First-principles data

compound	symmetry	system	method	remark	result
RuRh7Pt4	P-3m1	-	HSE	-	formation energy 0.0 eV per atom
tetragonal Au2AgIn	I-4m2, #119	-	GGA-PBEsol	-	lowest optical phonon at the zone centre (negative if imaginary) 70.41 cm⁻¹
hexagonal TaW2	P63/mmc, #194	-	BLYP	-	density of states within about 0.4 eV of the Fermi level 0.869 states/eV per atom
hexagonal IrCo	P-6m2, #187	(11-20) facet, 4.0 Å thin film	r²SCAN	doubtful: the run may have ended in a false, metastable or unconverged electronic or spin state	work function 4.6 eV